Computed values

Formula & Space group & System & Theory & Remark & Result \\
\hline
tetragonal MnFe₃CoNi(1 1 0) & P4mm & 3.5-Å-thick slab & r2SCAN & - & net magnetic moment 2.62 μB per atom \\
monoclinic FrAg₂CuSe₂ & C2/m & calcium incorporated on the silver sublattice (Ca_Ag), substituted fraction x = 1/8 & r2SCAN+rVV10 & - & net spin moment of the cell 0.951 μB; largest spin moment on one atom 0.147 μB \\
tetragonal RuIr₄Co₃ & P4/mmm & - & vdW-DF-cx & - & density of states within about 0.2 eV of the Fermi level 1.257 states/eV per atom; spin polarisation near the Fermi level -5.84 %; largest spin moment on one atom 1.142 μB \\
ScSbSe₂Te & - & freestanding sheet & r2SCAN & - & calculated widest gap near the Fermi level 1.168 eV; calculated gap between filled and empty levels 1.168 eV \\
monoclinic TiBi₄ & C2/c & zirconium incorporated on the titanium sublattice (Zr_Ti), substituted fraction x = 1/6 & PBEsol & - & density of states within about 0.4 eV of the Fermi level 0.769 states/eV per atom \\
hexagonal Hf₂Cr₃Ir & P6₃/mmc & titanium incorporated on the hafnium sublattice (Ti_Hf), 25% Ti doping & r2SCAN & - & density of states within about 0.4 eV of the Fermi level 0.895 states/eV per atom \\
monoclinic YHf₂Zr₃N₆(1 0 0) & C2/m & 20.6-Å-thick slab & HSE06 & doubtful: it includes the strain energy of another functional's geometry & surface energy 1.64 J/m² \\
orthorhombic VPd₁₁(0 1 0) & Cmmm & 11.6-Å-thick slab & r2SCAN & - & work function 4.89 eV \\
orthorhombic Na₂AuCoO₄ & Amm2 & fluorine incorporated on the oxygen sublattice (F_O) (5-fold site), substituted fraction x = 1/16 & HSE06 & not the ground state & calculated widest gap near the Fermi level 2.805 eV; calculated gap between filled and empty levels 2.805 eV; net spin moment of the cell 9 μB; largest spin moment on one atom 2.560 μB \\
tetragonal TaCoNi(1 0 0) & I4mm & 4.7-Å-thick slab & LDA & - & work function 4.12 eV \\
trigonal Na₂RhF₆ & P3̄1m & neutral sodium self-interstitial (Naᵢ), 27-atom cell, chemical potentials of the pure elements & r2SCAN & doubtful & formation energy -4.19 eV \\
trigonal ordered Cd₀.₂₅Zn₀.₇₅Se₀.₅Te₀.₅(112̄0) & P3m1 & 10.5-Å-thick slab & LDA & - & electron affinity 4.13 eV \\
monoclinic Cu₂HgGeSe₃Te & Cm & silicon incorporated on the germanium sublattice (Si_Ge), substituted fraction x = 1/4 & r2SCAN & - & lattice constant a 8.340 Å; lattice constant b 8.313 Å; lattice constant c 6.956 Å; mean distance from the doped site to its 4 nearest neighbours 2.375 Å; change in volume per atom -0.675 % \\
rhombohedral Pb₂TiSnO₆ & R3 & indium incorporated on the lead sublattice (In_Pb) (site 2 of 2), substituted fraction x = 1/8 & HSE06 & - & calculated widest gap near the Fermi level 2.929 eV; calculated gap between filled and empty levels 0.292 eV; net spin moment of the cell 1 μB; largest spin moment on one atom 0.232 μB \\
Cs2K3CuBi2 & R3m & - & BEEF-vdW & - & calculated band gap 0.29 eV \\
monoclinic Ca₂AuGe₂(0 1 0) & C2/m & 8.9-Å-thick slab & HSE06 & - & calculated band gap 0.00 eV \\
tetragonal CuBS₂ & I4̄2d & - & PBEsol & - & shear modulus (Hill average) 67.34 GPa; Young's modulus (Hill average) 171.8 GPa; elastic constant C11 191.1 GPa; elastic constant C12 98.73 GPa; elastic constant C13 97.28 GPa; elastic constant C33 180.2 GPa \\
orthorhombic Ca₂Ga₂O₅ & Ima2 & cadmium incorporated on the gallium sublattice (Cd_Ga) (4-fold site), 25% Cd doping & HSE06 & - & largest spin moment on one atom 0.227 μB \\
tetragonal Hf₅Se₄ & I4/m & neutral hafnium vacancy defect (v_Hf) (13-fold site), supercell of 27 atoms & MGGAC & - & density of states within about 0.4 eV of the Fermi level 0.531 states/eV per atom \\
tetragonal CrCuAl & P4/nmm & cadmium incorporated on the aluminum sublattice (Cd_Al), substituted fraction x = 1/8 & HISS & - & density of states within about 0.4 eV of the Fermi level 0.206 states/eV per atom \\
Ti2AlC & R3m & neutral Al vacancy, 64-atom cell, from the pure elements & PBEsol & - & formation energy 2.85 eV \\
monoclinic ordered Ga₀.₅Al₀.₅As₀.₈₇₅Sb₀.₁₂₅ & Cm & indium incorporated on the aluminum sublattice (In_Al) (site 4 of 4), substituted fraction x = 1/8 & r2SCAN & - & lattice constant a 26.67 Å; lattice constant b 4.073 Å; lattice constant c 7.053 Å; mean distance from the doped site to its 4 nearest neighbours 2.602 Å; change in volume per atom 1.359 % \\
monoclinic Mg₂ZrO₄(0 1 0) & C2/m & 5.0-Å-thick slab & HSE06 & - & calculated band gap 2.19 eV \\
V & Im-3m & (10-11) surface, 10.2 Å film & rev-vdW-DF2 & - & density of states within about 0.2 eV of the Fermi level 1.669 states/eV per atom \\